DFT results

When oxygen vacancy with incorporated fluorine near the interface between amorphous Al2O3 and the amorphous SiO2 beneath it (0.6 Å from interface 1 on the amorphous Al2O3 side) is calculated with TASK (remark: one site in one model; a metastable level in HSE06; includes a wider rearrangement of the stack; the same calculation in HSE06 missed its lab check), the E(0/-1) − EV, with EV of amorphous Al2O3 is 3.54 eV.